DFT results

At the MACE-MPA-0 (machine-learned potential) level, Pt2AuIn in #123 shows a formation enthalpy of -0.31 eV/atom. According to DFT-PBEsol, GeTiO4 in #20 (with the lattice vectors of GeSiO4) has a computed E_g (direct) of 3.850 eV.